Simulation summary

## CrIr2 (space group #63), (001) slab, 4.2 Å film
DFT-HSE06 results
WF: 5.19 eV

## Pd4Si (space group #125), (100) slab, 11.0 Å film
HISS results
WF: 4.33 eV

## CaMgAgGa (space group F-43m), (110) surface, 4.9 Å film
r2SCAN+SOC results
WF: 3.07 eV

## SrPtZn (space group #129), (100) slab, 8.7 Å film
DFT-HSE06 results
WF: 3.10 eV

## V3WRu2 (space group #65), (010) slab, 12.7 Å film
DFT (LDA) results
WF: 4.99 eV

## FeCo2Pt, (100) film, about 7 Å thick, with Ru for the outermost Fe
DFT-HSE06 results
WF: 4.60 eV

## Fe3Co2Pd (space group #123), (110) slab, 7.7 Å film
DFT-r2SCAN results
WF: 4.75 eV

## Y3RhPd2Sn3 (space group #189), (10-10) slab, 19.5 Å film
DFT-r2SCAN results
WF: 3.21 eV